{"formula": "Ag₉Cu₃Sn₄", "sg": "Pm", "case": "-1.5% biaxial strain in the (010) plane", "xc": "r²SCAN", "maximum first-shell Ag–neighbour separation r_max [Å]": 3.126, "perpendicular strain ε_⊥ along the (010) normal [%]": 1.519}
{"formula": "Ag₄AuCuSn₄", "sg": "Pm", "case": "+0.5% biaxial strain in the (100) plane", "xc": "GGA-PBEsol", "maximum first-shell Ag–neighbour separation r_max [Å]": 3.498, "perpendicular strain ε_⊥ along the (100) normal [%]": -0.794}
{"formula": "Ag6Si2O7", "sg": "P2/c", "xc": "r²SCAN", "maximum first-shell Ag–neighbour separation r_max [Å]": 2.495}
{"formula": "NbAu6Ag", "sg": "C2/m", "case": "-2.4% uniaxial strain along [001]", "xc": "r²SCAN", "maximum first-shell Ag–neighbour separation r_max [Å]": 2.956, "mean transverse normal strain [%]": 1.047}
{"formula": "Ag₃CuMo₂Te₈", "sg": "F222", "xc": "r2SCAN+rVV10", "maximum first-shell Ag–neighbour separation r_max [Å]": 3.040}
{"formula": "AgAsLi₂S₃Se", "sg": "Cm", "case": "-2.4% biaxial strain in the (100) plane", "xc": "HSE06", "maximum first-shell Ag–neighbour separation r_max [Å]": 2.695, "perpendicular strain ε_⊥ along the (100) normal [%]": 1.883}
{"formula": "Ag₂Se₂SnTe", "sg": "Cmc2₁", "xc": "HSE06", "maximum first-shell Ag–neighbour separation r_max [Å]": 2.840}
{"formula": "Ag₂GeHgOSTe₂", "sg": "P1", "case": "-1% biaxial strain in the (001) plane", "xc": "GGA-PBEsol", "maximum first-shell Ag–neighbour separation r_max [Å]": 2.938, "perpendicular strain ε_⊥ along the (001) normal [%]": 1.449}
{"formula": "Co7Ag", "sg": "Fmm2", "case": "+2% biaxial strain in the (001) plane", "xc": "GGA-PBEsol", "maximum first-shell Ag–neighbour separation r_max [Å]": 2.608, "perpendicular strain ε_⊥ along the (001) normal [%]": -1.593}
{"formula": "Ag₃Au₈", "sg": "C2/m", "case": "+3% biaxial strain in the (001) plane", "xc": "r²SCAN", "maximum first-shell Ag–neighbour separation r_max [Å]": 2.999, "perpendicular strain ε_⊥ along the (001) normal [%]": -4.391}
{"formula": "silver metasilicate", "sg": "P2₁2₁2₁", "case": "-0.8% uniaxial strain along [010]", "xc": "r²SCAN", "maximum first-shell Ag–neighbour separation r_max [Å]": 2.892, "mean transverse normal strain [%]": 0.342}
{"formula": "AgBaLuS₃", "sg": "Cmcm", "case": "+1% biaxial strain in the (001) plane", "xc": "r²SCAN", "maximum first-shell Ag–neighbour separation r_max [Å]": 2.535, "perpendicular strain ε_⊥ along the (001) normal [%]": -0.533}
{"formula": "Ag₃CuLaSi₂", "sg": "Amm2", "case": "+1.5% biaxial strain in the (001) plane", "xc": "r²SCAN", "maximum first-shell Ag–neighbour separation r_max [Å]": 3.056, "perpendicular strain ε_⊥ along the (001) normal [%]": -1.791}
{"formula": "Ag₂CuLi₃", "sg": "Amm2", "case": "-2% biaxial strain in the (001) plane", "xc": "r²SCAN", "maximum first-shell Ag–neighbour separation r_max [Å]": 2.899, "perpendicular strain ε_⊥ along the (001) normal [%]": 2.197}
{"formula": "Ag₂BaGeSSe₃", "sg": "Cm", "case": "+0.75% biaxial strain in the (010) plane", "xc": "r²SCAN", "maximum first-shell Ag–neighbour separation r_max [Å]": 2.734, "perpendicular strain ε_⊥ along the (010) normal [%]": -0.602}
{"formula": "AgF₅Mg₂", "sg": "Cmcm", "case": "-2% biaxial strain in the (001) plane", "xc": "HSE06", "maximum first-shell Ag–neighbour separation r_max [Å]": 2.431, "perpendicular strain ε_⊥ along the (001) normal [%]": 1.802}